First-principles data

1. amorphous-phase GeS2, reaction S-S + H2 → S-H + H-S of one molecule with one S-S bond, at one 2.05 Å bond picked for a low transition state and as typical, with the attacked S bonded to 1 S and 1 Ge, and the leaving S to 1 S and 1 Ge at an angle of 100° to the bond, in the product: r²SCAN+rVV10 (remark: a learned potential made the glass) S–S distance between the attacked center and the leaving atom 3.18 angstrom, separation between the S under attack and the incoming molecule's attacking H 1.36 angstrom, interatomic distance between the reacting molecule's attacking H and the migrating H 4.99 angstrom, S(leaving)–H(transferred) distance 1.35 angstrom
2. amorphous InGaZnO4, O atom (bonded to 2 In and 2 Zn; 2.48 Å from the defect) at an O vacancy holding one H (charge -1; as H on metal; the missing O was bonded to 2 In and 1 Zn; nearest metals In at 1.8 Å, In at 1.9 Å, Zn at 2.2 Å, Ga at 2.8 Å and Ga at 3.0 Å): r²SCAN (remark: such values missed their lab check; a learned potential made the glass; the structure isn't a minimum in HSE06; it may ionize in a larger cell; metals trap two of the electrons, and in HSE06 such forms are almost never as stable as charge +1) nuclear quadrupole coupling constant C_Q of ¹⁷O -2.74 MHz, quadrupole asymmetry parameter η 0.60
3. reaction Ru(Me-amd)2(CO)2* + O* → Ru(Me-amd)2(CO)* + CO2* on Ru(10-15) precovered with 5.9 O per nm², 1.69 nm² cell, Me-amd: N,N'-dimethylacetamidinate: harmonic transition-state theory on RPBE//rev-vdW-DF2 (remark: the layer rearranges into a higher form than its reference, and a lower one may exist; the search may have missed a lower arrangement of the layer; the barrier may be too low, as DFT didn't follow the whole path; DFT didn't follow the whole path; may be too fast, as any rise to the separated fragments isn't counted) log10 of the forward reaction rate per site in s⁻¹ at unit coverages and 200 °C -5.4, log10 of the forward reaction rate per site in s⁻¹ at unit coverages and 300 °C -2.3, log10 of the forward reaction rate per site in s⁻¹ at unit coverages and 400 °C -0.1
4. reaction Al(hfac)(CH3)* → Al(CH3)* + hfac* on Al/Cu-terminated θ-CuAl2(101), hfac: hexafluoroacetylacetonate: r²SCAN+rVV10//rev-vdW-DF2 (remark: this method puts whole depositions too far uphill; the surface itself rearranges) Δ_rE for separately adsorbed species 0.87 eV
5. amorphous In-Ga-Zn oxide (In:Ga:Zn = 10:1:1), Ga atom (bonded to 4 O; to 5 O without the defect; 3.81 Å from the defect) at interstitial H (charge -1; as a hydroxyl; nearest metals In at 2.5 Å, In at 2.6 Å, In at 2.7 Å, In at 2.7 Å and In at 3.0 Å): r²SCAN (remark: not checked against measurements; a learned potential made the glass; it may ionize in a larger cell; metals trap two of the electrons, and in HSE06 such forms are almost never as stable as charge +1; includes a lasting rearrangement of the glass; without the cell's charged background, about 0.2 eV higher per unit of positive charge; with the core hole its sign may differ) ΔE_B(Ga 1s, initial state) with respect to the pristine-film Ga average -0.04 eV, Ga 1s BE shift (initial state only, same atom, defective minus pristine) 0.33 eV
6. bare (111)B face of GaAs reconstructed with 2×2 periodicity, neutral Se atom on As's site, 1.66 nm² surface cell: rev-vdW-DF2//r²SCAN+rVV10 (remark: r2SCAN+rVV10 missed its lab check) segregation energy from the fifth atomic layer to a threefold site in the top atomic layer (negative if favorable) -0.41 eV
7. cleavage of SiHCl3* into SiCl3* + H* on a TaSi2(10-12) slab terminated by Si and pre-covered by 7.9 CH3 per nm², surface cell area 1.53 nm²: rev-vdW-DF2 (remark: the layer has a lower arrangement that the search missed; the surface itself rearranges; the barrier may be too low, as DFT didn't follow the whole path) Si-H bond length in the transition state (breaking bond) 2.10 angstrom, abs(ν_imag) at the TS, rigid slab 714 1/cm, net Bader charge of the adsorbate at the transition state -0.59 e, ΔZPE‡ (forward) -0.15 eV
8. HfC (Fm-3m), niobium diffusion via vacancies, replacing hafnium, with a hafnium-site vacancy as its partner: RPBE on r²SCAN geometries (remark: the same calculation in r2SCAN missed its lab check) activation energy of diffusion at a fixed vacancy concentration 5.62 eV
9. O on N's site with added H near the interface of Si3N4 on the polar faces of GaN, Si3N4/GaN interface 1, gallium-polar (0001) orientation of the GaN, 1.4 Å into the GaN: HISS (remark: one site in one model; its depth differs with its charge; the same calculation in HSE06 missed its lab check) (+2/0) charge transition level above the VBM of GaN 3.12 eV
10. sapphire (Al2O3), copper interstitial, net magnetization 1 μB (q = 0), 0 μB (q = -1), metastable geometry for q = 0: HSE06 (remark: one charge is never the lowest (negative U); one vibration describes it poorly; such values missed their lab check) dimensionless Huang–Rhys coupling constant S for the defect relaxing in charge state 0 from its charge -1 geometry 61, effective mode energy in charge state 0, one-dimensional 0/-1 configuration coordinate 33 meV, dimensionless Huang–Rhys coupling constant S for the defect relaxing in charge state -1 from its charge 0 geometry 34, effective mode energy in charge state -1, one-dimensional 0/-1 configuration coordinate 49 meV, spectral width of the emission at T = 0 K (h⁺ capture, initial q = -1) 0.68 eV
11. reaction Mo(cyclo[CCHCHCHCHCH])* → Mo* + cyclo[CCHCHCHCHCH]* on Mo/Si-terminated tetragonal MoSi2(110): rev-vdW-DF2 (remark: this method missed its lab check; DFT didn't follow the whole path) activation energy (E_a) relative to the adsorbed reactant state 1.42 eV
12. β-Si3N4 (P63/m), O on N's site next to a vacancy of N, on the N site with 3 Si neighbours at a mean 1.73 Å and the N site with 3 Si neighbours at a mean 1.74 Å, net spin 0 μB at charge +2 and 1 μB at charge +1, in a metastable form at charge +1: r²SCAN (remark: one charge is never the lowest (negative U); the pair isn't bound at some charges) mass-weighted lattice relaxation ΔQ between the +2 and +1 charge states 1.82 amu^½ Å, largest atomic displacement between the +2 and +1 charge states 0.17 angstrom
13. Pt(001)/P4mm-PbZr0.5Ti0.5O3(001)/Pt(001) junction in short circuit, 16 cation planes thick, ending in (Zr,Ti)O2 below and PbO above, ordered alloy, fcc Pt strained to fit the film, abrupt single-domain model, polarized away from the top interface: HSE06 band edges on the r²SCAN+rVV10 line-up (remark: this method missed its lab check) n-type SBH (polarization away from the interface) 2.28 eV, n-type SBH (polarization into the interface) 1.21 eV, E_F − E_V at the interface that the polarisation points away from 1.26 eV, hole Schottky barrier height with polarization pointing toward the interface 2.34 eV
14. gas-phase abstraction Ir(EtCp)(CO)2 + O → Ir(cyclo[C(CHCH3)CHCHCHCH])(CO)2 + OH: r²SCAN-D4//ωB97X-D3(BJ) (remark: the same calculation in ωB97M-V missed its lab check on activation energies) enthalpic barrier at 298 K from infinitely separated reactants along the triplet reaction path -81.6 kJ/mol
15. reaction MoH2(EtCp)2* → MoH2(cyclo[C(CHCH3)CHCHCHCH])(EtCp)* + H* on Mo(110) precovered with 1.7 (EtCp) per nm², surface cell area 1.75 nm²: optB88-vdW//rev-vdW-DF2 (remark: the same calculation in rev-vdW-DF2 missed its lab check on clean surfaces' barriers; an adsorbate's ring lies on the surface, and has nearly left its metal) activation energy (E_a) relative to the adsorbed reactant state 0.84 eV
16. sublimation Mg2(C10H18N2P)4(s) → Mg2(C10H18N2P)4(g) (C10H18N2P has SMILES CC(C)(C)c1n[n-]c(C(C)(C)C)p1), molecular crystal in P21/c with Z = 2 in the primitive cell, ordered approximant of a disordered structure: r²SCAN-D4//rev-vdW-DF2 (remark: the same calculation in rev-vdW-DF2 missed its lab check on differences between like compounds) ΔE_sub (static, no vibrations) 192.1 kJ/mol, sublimation enthalpy at 298 K, estimated as the static lattice energy magnitude minus 2RT 187.2 kJ/mol, D4 London dispersion contribution to the sublimation energy (no vibrations) 139.7 kJ/mol
17. gas-phase dissociation Sc(tBu)Cl2 → Sc(tBu)Cl + Cl: r²SCAN-D4//ωB97X-D3(BJ) (remark: not checked against measurements) bond cleavage energy at 0 K 5.40 eV
18. monoclinic HfO2 (P21/c), interstitial W, net spin 1 μB at charge -1 and 0 μB at charge -2: HSE06 (remark: the carrier changes its orbital on the way; such barriers missed their lab check, and real ones can be far lower) classical electron trapping barrier from configuration-coordinate potential energy curves, defect charge -1 before capture 0.05 eV, E_b (Marcus), electron capture, q = -1 0.02 eV
19. Si(100)-(2×1) passivated with one I per dimer atom (two per dimer), etch step (*Si)2(*SiI)SiI + Br(g) → (*Si)2SiIBr + *SiI• (Br• breaking the Si-Si dimer bond), 1.18 nm² surface cell: rev-vdW-DF2//r²SCAN+rVV10 (remark: r2SCAN+rVV10 missed its lab check on barriers; includes the strain of a crowded layer; semilocal DFT tends to lower or remove radicals' barriers; without the halogen atom's spin-orbit coupling) transition state energy with respect to the separated reactants 0.14 eV
20. Si0.5Ge0.5(100) with OH on the Si end and H on the Ge end of every dimer, alternating sides along the dimer row, reaction O-H* + WF6 → O-WF5* + HF (first ligand exchange), 1.22 nm² surface cell: rev-vdW-DF2//r²SCAN+rVV10 (remark: not checked against measurements; one random arrangement of the alloy) pre-reaction adsorption energy, negative when bound -0.36 eV, net reaction energy including product desorption, from separated reactants to separated products -0.60 eV, reaction energy ΔE, separated reactants → adsorbed products (before desorption) -1.02 eV, energy required to desorb the gaseous product 0.42 eV
21. HfZrO4 (Pc), pair made of tantalum incorporated on the hafnium sublattice and a hydrogen interstitial, polar orthorhombic phase, Hf and Zr in alternate (001) planes, charge +1, spin 1/2, about C1 symmetry, nucleus: H with 1 O at 0.98 Å, 1 Zr at 2.42 Å and 1 Hf at 2.44 Å, part of the defect, 2.74 Å from the atom with the most spin: r²SCAN on HSE06 geometries (remark: this charge is never the stable one) ¹H isotropic hyperfine coupling constant 3.42 MHz, ¹H anisotropic hyperfine constant b (A∥ = a + 2b) 4.55 MHz, N↑ − N↓ in the atom's Voronoi cell 0.021 electrons
22. bare GaAs (110) substrate, N atom (bonded to 2 C and Hf; one of 2 alike) of intact adsorbed Hf(NMe2)4, θ = 0.74 nm⁻²: PBEsol ΔSCF on r²SCAN+rVV10 geometries (remark: not checked against measurements) N 1s XPS chemical shift vs. N bonded to 2 C and one Hf in gaseous tetrakis(dimethylamido)hafnium 0.17 eV
23. bare Ge(111), with adatoms and rest atoms (2×2), etch step COF2(g) → COF (on 1 Ge) + F (on 1 Ge) (COF2 breaking its C-F bond), 1.66 nm² surface cell: r²SCAN+rVV10 (remark: not checked against measurements; other bonds change too) kinetic barrier relative to an intermediate state 0.60 eV, TS energy relative to isolated reactants -0.07 eV, reverse activation energy 1.50 eV, effective barrier (largest energy rise from an earlier to a later state along the pathway) 0.60 eV
24. tetragonal (P42/nmc) phase of HfO2 doped with Gd on 12.5% of cation sites, with 3.12% of the O sites vacant for charge compensation, epitaxially strained to the (111) plane of the polar phase at 0% biaxial strain, in its own lowest-energy orientation, single Hf28Gd4O62 SQS: PBEsol (remark: not checked against measurements; the tetragonal cell is distorted, and is tetragonal only on average) tr(ε_∞)/3 5.06